Computed values

When Ba3TaSb3O (Pnma) is calculated with r²SCAN+rVV10, the theoretical density is 5.59 g/cm^3, the energy above the lowest-energy combination of other phases is 48 meV per atom and the E$_{coh}$ per atom is 4.75 eV/atom.

We ran r2SCAN meta-GGA on Tm$_{2}$MgC (R$\bar{3}$m, #166) and found that its theoretical density is 6.94 g/cm^3, its energy above the lowest-energy combination of other phases is 7 meV per atom and its DOS at the Fermi level is 0.50 per eV per atom.

Experiment gives CaPo (Fm-3m) a density of 6.04 g/cm³ (halite type). When CaPo (Fm-3m) is calculated with r2SCAN meta-GGA, the theoretical density is 5.92 g/cm^3, the energy above the lowest-energy combination of other phases is -428 meV per atom and the E$_{coh}$ per atom is 3.77 eV/atom.

As measured, AgGaTe2 (I-42d) has a density of 6.05 g/cm³ (chalcopyrite, X-ray) and a cohesive energy of 2.81 eV per atom (heat of atomization). We ran r²SCAN+rVV10 on AgGaTe2 (I-42d) and found that its theoretical density is 5.96 g/cm^3, its energy above the lowest-energy combination of other phases is -25 meV per atom and its E$_{coh}$ per atom is 3.10 eV/atom.

When Sc$_{5}$SbTe$_{4}$ (R$\bar{3}$m, #166) is calculated with vdW-DF3-opt2, the theoretical density is 5.67 g/cm^3, the energy above the lowest-energy combination of other phases is -2 meV per atom and the DOS at the Fermi level is 0.67 per eV per atom.

When Th$_{4}$C$_{3}$ (R$\bar{3}$m, #166) is calculated with r²SCAN+rVV10, the theoretical density is 10.52 g/cm^3, the energy above the lowest-energy combination of other phases is 14 meV per atom, the E$_{coh}$ per atom is 7.31 eV/atom and the DOS at the Fermi level is 0.62 per eV per atom.

Measurements on LiBH4 (phase not stated) find a density of 0.66 g/cm³ (298 K, orthorhombic). When hexagonal LiBH$_{4}$ is calculated with r2SCAN meta-GGA, the theoretical density is 0.66 g/cm^3, the energy above the lowest-energy combination of other phases is 35 meV per atom and the E$_{coh}$ per atom is 3.19 eV/atom.

We ran r2SCAN meta-GGA on Hf$_{4}$MnN$_{2}$ (Cmcm, #63) and found that its theoretical density is 12.84 g/cm^3, its energy above the lowest-energy combination of other phases is 62 meV per atom, its E$_{coh}$ per atom is 6.60 eV/atom and its DOS at the Fermi level is 0.39 per eV per atom.

Measurements on InP (F-43m) find a density of 4.78 g/cm³ (zincblende) and a cohesive energy of 3.26 eV per atom (heats of formation). We ran r2SCAN meta-GGA on InP and found that its theoretical density is 4.70 g/cm^3, its energy above the lowest-energy combination of other phases is -281 meV per atom and its E$_{coh}$ per atom is 3.27 eV/atom.

When Ge(OH)Cl (C2/m) is calculated with r²SCAN+rVV10, the theoretical density is 3.38 g/cm^3, the energy above the lowest-energy combination of other phases is 96 meV per atom and the E$_{coh}$ per atom is 3.67 eV/atom.

When GdFeB$_{4}$ (Pbam, #55) is calculated with r2SCAN meta-GGA, the theoretical density is 7.26 g/cm^3, the energy above the lowest-energy combination of other phases is -2 meV per atom, the E$_{coh}$ per atom is 6.10 eV/atom and the DOS at the Fermi level is 0.19 per eV per atom.

When In2Sb2C4N2H16Se7 (C2/c) is calculated with r²SCAN+rVV10, the theoretical density is 3.62 g/cm^3, the energy above the lowest-energy combination of other phases is 27 meV per atom and the E$_{coh}$ per atom is 3.57 eV/atom.

We ran r²SCAN+rVV10 on AgZnInSe$_{3}$ (Cc, #9) and found that its theoretical density is 5.63 g/cm^3, its energy above the lowest-energy combination of other phases is 17 meV per atom and its E$_{coh}$ per atom is 3.18 eV/atom.

When ZrMn$_{2}$ (P6$_{3}$/mmc, #194) is calculated with r2SCAN meta-GGA, the theoretical density is 6.68 g/cm^3, the energy above the lowest-energy combination of other phases is -69 meV per atom, the E$_{coh}$ per atom is 4.21 eV/atom and the DOS at the Fermi level is 0.49 per eV per atom.

When BaSrCuSi (R3m, #160) is calculated with r²SCAN+rVV10, the theoretical density is 3.95 g/cm^3, the energy above the lowest-energy combination of other phases is 45 meV per atom, the E$_{coh}$ per atom is 3.61 eV/atom and the DOS at the Fermi level is 0.68 per eV per atom.

We ran r²SCAN+rVV10 on AgAl$_{3}$As$_{2}$Te$_{2}$ (P$\bar{4}$m2, #115) and found that its theoretical density is 4.69 g/cm^3, its energy above the lowest-energy combination of other phases is 32 meV per atom and its E$_{coh}$ per atom is 3.66 eV/atom.

We ran r2SCAN meta-GGA on Tm$_{3}$NiSi$_{3}$ (C2/m, #12) and found that its theoretical density is 8.24 g/cm^3, its energy above the lowest-energy combination of other phases is 6 meV per atom and its DOS at the Fermi level is 0.51 per eV per atom.

When Cu2MoO5 (C2/m) is calculated with r2SCAN meta-GGA, the theoretical density is 4.72 g/cm^3, the energy above the lowest-energy combination of other phases is 31 meV per atom and the E$_{coh}$ per atom is 4.85 eV/atom.

When Mo$_{3}$B (Cmcm, #63) is calculated with r2SCAN meta-GGA, the theoretical density is 9.43 g/cm^3, the energy above the lowest-energy combination of other phases is 75 meV per atom, the E$_{coh}$ per atom is 5.94 eV/atom and the DOS at the Fermi level is 0.62 per eV per atom.

When SrSn$_{3}$O$_{2}$F$_{10}$ (C2/m, #12) is calculated with r2SCAN meta-GGA, the theoretical density is 4.81 g/cm^3, the energy above the lowest-energy combination of other phases is -35 meV per atom and the E$_{coh}$ per atom is 4.50 eV/atom.

We ran r2SCAN meta-GGA on Mo$_{4}$Ru (R$\bar{3}$m, #166) and found that its theoretical density is 10.54 g/cm^3, its energy above the lowest-energy combination of other phases is 129 meV per atom, its E$_{coh}$ per atom is 5.65 eV/atom and its DOS at the Fermi level is 1.03 per eV per atom.

When YSc$_{2}$S$_{4}$ (Cmcm, #63) is calculated with r2SCAN meta-GGA, the theoretical density is 3.59 g/cm^3, the energy above the lowest-energy combination of other phases is 19 meV per atom, the E$_{coh}$ per atom is 5.70 eV/atom and the DOS at the Fermi level is 0.41 per eV per atom.

In experiments on PdSbSe (P213), the density is 8.09 g/cm³ (milotaite, calculated from X-ray cell). We ran r2SCAN meta-GGA on ullmannite-type PdSbSe and found that its theoretical density is 7.82 g/cm^3, its energy above the lowest-energy combination of other phases is -71 meV per atom, its E$_{coh}$ per atom is 3.50 eV/atom and its DOS at the Fermi level is 0.42 per eV per atom.

We ran r2SCAN meta-GGA on ScHfRuRh (F$\bar{4}$3m, #216) and found that its theoretical density is 10.64 g/cm^3, its E$_{coh}$ per atom is 6.46 eV/atom and its DOS at the Fermi level is 0.264 per eV per atom.